formula & symmetry & case & method & remark & result \\
\hline
CoFeP & Pnma & (001) surface plane, top layer Fe, then P & r²SCAN & - & local magnetic moment of the topmost Fe atoms 2.82 μB \\
Co$_2$Ge$_2$Ho & I4/mmm & (103) surface plane, top layer Co, then Ge & r²SCAN & 4f moments left out & local magnetic moment of the topmost Co atoms 1.72 μB \\